First-principles data

[PBEsol ΔSCF on r2SCAN+rVV10 geometries] hydroxylated anatase TiO2(001) surface (4.7 terminal OH/nm²), surface Ti atom (bonded to 4 O, and to O of the adsorbate; 1.5 Å below the adsorbate-free surface's top heavy atom) beside the adsorbed product of the step OH* + AcOH → OAc* + H2O, coverage = 0.78/nm2 (remark: the real surface's full reconstruction is left out; the product may have lower forms; less sure for a transition metal in a compound): ΔEB(Ti 2p3/2) relative to the substrate line = -0.15 eV
[r2SCAN ΔSCF on r2SCAN+rVV10 geometries] bare C54-TiSi2(001), surface Ti atom (bonded to 8 Si, and to Si of the adsorbate; level with the adsorbate-free surface's top heavy atom; one of 2 alike) beside reacted SiCl2 (split into Si (on Si and Ti) and 2 × Cl (on Ti)), coverage 0.64 per nm² (remark: its lab check passed, but had no case like this; the thin slab distorts; the surface is metastable, as it has a lower form; other products may be lower): ΔEB(Ti 2p3/2) relative to the substrate line = 0.55 eV, ΔBE_initial(Ti 2p3/2) vs. substrate peak = 0.88 eV, final-state relaxation term in BE(Ti 2p3/2) − BE(substrate Ti 2p3/2) = -0.33 eV
[r2SCAN ΔSCF on r2SCAN+rVV10 geometries] TiN(111) with NH adsorbed at 100% of the lattice positions that the next N atoms would occupy, surface Ti atom (bonded to 3 N, and to F of the adsorbate; 0.7 Å above the adsorbate-free surface's top heavy atom) beside adsorbed atomic F, coverage = 1.08/nm2 (remark: its lab check passed, but had no case like this; an idealized termination; a bond of the surface opens): ΔEB(Ti 2p3/2) relative to the substrate line = 1.14 eV, ΔBE_initial(Ti 2p3/2) vs. substrate peak = 0.77 eV, final-state relaxation term in BE(Ti 2p3/2) − BE(substrate Ti 2p3/2) = 0.37 eV